DFT results

We ran BEEF-vdW on Co2ZrSi2 in I4/mmm and found that its mean density of states in a window of roughly ±0.4 eV centred on E_F is 0.595 states/eV per atom.
We ran mBEEF on PdPtIn3Ga in Pma2 (2 + 2 superlattice) (remark: doubtful) and found that its mean density of states in a window of roughly ±0.4 eV centred on E_F is 0.365 states/eV per atom.
We ran GGA-PBEsol on TiNbCoNiCu2 in P3m1 (1 + 1 superlattice) and found that its mean density of states in a window of roughly ±0.4 eV centred on E_F is 0.852 states/eV per atom.
When PbZr3 in I4/mmm is calculated with LAK, the mean density of states in a window of roughly ±0.4 eV centred on E_F is 0.926 states/eV per atom.
We ran EV93 on Sr2MgZnN in P4/mmm and found that its mean density of states in a window of roughly ±0.4 eV centred on E_F is 0.689 states/eV per atom.
We ran GGA-PBEsol on ScCu2Al3 in P6/mmm and found that its mean density of states in a window of roughly ±0.4 eV centred on E_F is 0.309 states/eV per atom.
When Co2HfGe2 in I4/mmm is calculated with GGA-PBEsol, the mean density of states in a window of roughly ±0.4 eV centred on E_F is 0.673 states/eV per atom.
We ran GGA-PBEsol on Al3BiTe2 in I4/mmm and found that its mean density of states in a window of roughly ±0.4 eV centred on E_F is 0.332 states/eV per atom.
When Ir2Co2SiGe in P4mm (1 + 1 superlattice) is calculated with r²SCAN (remark: doubtful: the cells may be in different spin or electronic states, so their differences needn't come from the stated change), the mean density of states in a window of roughly ±0.4 eV centred on E_F is 0.683 states/eV per atom.
We ran HSE03 on Ru2Al3 in I4/mmm and found that its mean density of states in a window of roughly ±0.4 eV centred on E_F is 0.203 states/eV per atom.
We ran r2SCAN+D3(BJ) on ZrSnS2Se2 in Cm and found that its mean density of states in a window of roughly ±0.4 eV centred on E_F is 0.149 states/eV per atom.
When Hf2Ni3CuGa2 in P3m1 is calculated with r2SCAN-L, the mean density of states in a window of roughly ±0.4 eV centred on E_F is 0.485 states/eV per atom.
In experiments on MnCo2Sn (Fm-3m), the ordered moment is 3.6 μB (L2_1, for Mn). We ran r²SCAN on MnCo2Sn in Fm-3m and found that its mean density of states in a window of roughly ±0.4 eV centred on E_F is 0.550 states/eV per atom, its spin polarization ratio near the Fermi energy is -1.01 % and its largest local magnetic moment (spin contribution) is 3.465 μB.
We ran HSE06 on ScPd in Pm-3m and found that its mean density of states in a window of roughly ±0.4 eV centred on E_F is 0.446 states/eV per atom.
When AuIn2Sn2Sb in P2/m (1 + 1 superlattice) is calculated with r2SCAN+D3(BJ)-ATM, the mean density of states in a window of roughly ±0.4 eV centred on E_F is 0.384 states/eV per atom.
We ran GGA-PBEsol on ScAlTe2 in P-6m2 (2 + 2 superlattice) and found that its mean density of states in a window of roughly ±0.4 eV centred on E_F is 0.520 states/eV per atom, its Voigt–Reuss–Hill shear modulus is 32.09 GPa, its isotropic Young's modulus in the Voigt–Reuss–Hill (VRH) scheme is 77.28 GPa, its largest normal-mode wavenumber at the simulation cell's Brillouin-zone center is 289.9 cm⁻¹, its polycrystalline Poisson's ratio ν (Hill average) is 0.204 and its longitudinal sound speed in the polycrystalline material is 3.993 km/s.
We ran GGA-PBEsol on Ir3Ni2 in R-3m and found that its mean density of states in a window of roughly ±0.4 eV centred on E_F is 1.392 states/eV per atom, its spin polarization ratio near the Fermi energy is -5.82 % and its largest local magnetic moment (spin contribution) is 0.173 μB.
We ran LDA on HfTiSe3 in P21/m and found that its mean density of states in a window of roughly ±0.4 eV centred on E_F is 0.604 states/eV per atom.
We ran WC on Lu6InPbC2 in P4/mmm (1 + 1 superlattice) and found that its mean density of states in a window of roughly ±0.4 eV centred on E_F is 0.291 states/eV per atom.
When YCoFeSiGe in P-4m2 (1 + 1 superlattice) is calculated with WC, the mean density of states in a window of roughly ±0.4 eV centred on E_F is 0.624 states/eV per atom.
We ran N12 on Hf2MnNi2 in Immm (remark: doubtful: it relaxed to a cell whose proportions differ from the given one's by over 8%) and found that its mean density of states in a window of roughly ±0.4 eV centred on E_F is 1.086 states/eV per atom, its spin polarization ratio near the Fermi energy is -8.47 % and its largest local magnetic moment (spin contribution) is 1.939 μB.
When Ag5Pd5Sn2 in Pmma (2 + 2 superlattice) is calculated with GGA-PBEsol, the mean density of states in a window of roughly ±0.4 eV centred on E_F is 0.384 states/eV per atom.
When Ti4CN in Pmma (2 + 2 superlattice) is calculated with r²SCAN, the mean density of states in a window of roughly ±0.4 eV centred on E_F is 0.545 states/eV per atom.
We ran r²SCAN on YGaGe in P2/c (2 + 2 superlattice) and found that its mean density of states in a window of roughly ±0.4 eV centred on E_F is 0.345 states/eV per atom.